Simulation summary

ωB97M-V//ωB97X-D3(BJ) gives gaseous Ta(SH)4 (name: tetrakis(sulfanyl)tantalum) (remark: not checked against measurements; a ground state's spin is unsure; spin-contaminated) an adiabatic EA of 1.49 eV and a first VDE of the corresponding monoanion of 1.80 eV.
r2SCAN predicts that a Zn atom (bonded to 5 O at 1.93 to 2.34 Å) in amorphous Ga-Zn mixed oxide with a molar Ga-to-Zn ratio of 1:5 (melt-quench model no. 2, without defects) (remark: such values missed their lab check; a learned potential made the glass) has a zinc-67 quadrupolar coupling C_Q of -30.9 MHz and a quadrupolar asymmetry parameter ηQ of 0.60.
RPBE on r²SCAN+rVV10 geometries predicts that tetragonal (P4mm) PbTiO3(001) sandwiched between SrO-terminated SrRuO3(001) electrodes under short-circuit conditions (17 cation planes thick, ending in TiO2, cubic perovskite SrRuO3 strained to fit the film, abrupt single-domain model, with Hf in place of all the outermost cations at its top interface, polarized away from the top interface) (remark: the same calculation in HSE06 missed its lab check; sensitive to spin; carriers spilled into the film in r2SCAN+rVV10, so barriers and fields reflect a pinned band edge, not the interface) has an EC − EF at the interface that the polarisation points away from of 0.83 eV, an n-type SBH (polarization into the interface) of -0.35 eV, a depth of the valence-band maximum below the electrode Fermi level (P away from the interface) of 0.88 eV and a hole Schottky barrier height with polarization pointing toward the interface of 2.06 eV.
r²SCAN+rVV10 on rescaled rev-vdW-DF2 geometries gives inward diffusion of C at the Al/Ni-terminated NiAl(110) surface (1.4 C atoms/nm², from its most stable site up to 2.15 Å deep to that 2.15 to 4.3 Å deep) (remark: not checked against measurements; a whole plane shifted sideways, so it may depend on the slab's size) an energy barrier for the entire pathway, neglecting zero-point vibrational energy of 1.05 eV.